Calculated properties

Task: estimate the TM result for MgHgSe2 (P-4m2).
Answer: mean atomic volume 27.5 Å3/atom